formula; space group; case; theory; remark; result
alpha-Al2O3; R-3c; Ta at an interstitial site, spin-polarized, total moment 2 μB at charge state +1 and 1 μB at charge state 0; HISS; -; "total mass-weighted distortion ΔQ (+1/0) 4.78 amu^½ Å; largest single-atom relaxation between charge states +1 and 0 0.55 angstrom"
V_Ga near the interface of Al2O3 with the As-terminated (001) face of In0.5Ga0.5As; -; in In0.5Ga0.5As, 2.4 Å off interface 2, lower face (001) of In0.5Ga0.5As terminated by As against Al2O3, bonded to 4 As; HSE06; "one site in one model; one charge is only metastable; the defect moves or rebonds away from this site; not converged with the cell's size; this method missed its lab check; includes rebonding"; mass-weighted distortion ΔQ (+3/+1) 33.0 amu^½ Å
cubic Y2O3; Ia-3; Ni on Y's site, on the Y site with 6 O neighbours at a mean 2.28 Å, net spin 2 μB at charge -1 and 1 μB at charge -2, in a metastable form at charge -2; r2SCAN; -; "total mass-weighted distortion ΔQ (-1/-2) 8.51 amu^½ Å; largest single-atom relaxation between charge states -1 and -2 1.00 angstrom"
V_P near the interface of Al2O3 with the In-terminated (001) face of InP; -; 7.9 Å into the InP from interface 2, the lower cation-terminated (001) face of InP against Al2O3, at a site bonded to 4 In; HSE06; "one site in one model; this method missed its lab check; includes rebonding"; mass-weighted distortion ΔQ (+1/-1) 16.1 amu^½ Å